According to r2SCAN with independent particles and G0W0's gap, at 589 nm, AlSbO4 (space group Cmmm) (gap: G0W0, wavelength: 589, thickness: 500) has a refractive index n at 589 nm (below the direct band gap) of 1.84 and a double refraction at 589 nm (if that is longer than the direct-gap wavelength) of 0.072.